r2SCAN meta-GGA gives Ba3Ta4TcO15 in P4/mbm a K0 of 185 GPa.
r²SCAN+rVV10 predicts that MgSn2Sb2 in C2 (no spin) has a formation energy of -0.1 eV atom⁻¹.
r2SCAN meta-GGA gives Mo3Si in I4/mcm a magnetic moment of 0.0 μB per atom.
rev-vdW-DF2 gives Nb3TeI6Br in P3m1 a magnetic moment of 0.0 μB per atom.